Computed values

1. InGaZnO4 in the amorphous state, O atom (bonded to 1 In, 1 Ga and 1 Zn; to 1 In, 1 Ga and 2 Zn without the defect; 2.31 Å from the defect) at an O vacancy (charge +2; the missing O was bonded to 1 In and 3 Zn; nearest metals Zn at 2.2 Å, In at 2.2 Å, Zn at 2.4 Å, Zn at 2.5 Å and Zn at 3.3 Å): r2SCAN meta-GGA (remark: not checked against measurements; a learned potential made the glass; without the cell's charged background, about 0.2 eV higher per unit of positive charge; with the core hole its sign may differ) initial-state O 1s core-level binding energy shift relative to the O average in the defect-free film -0.07 eV, initial-state O 1s core-level shift (CLS) from the same atom's binding energy in the pristine structure 0.07 eV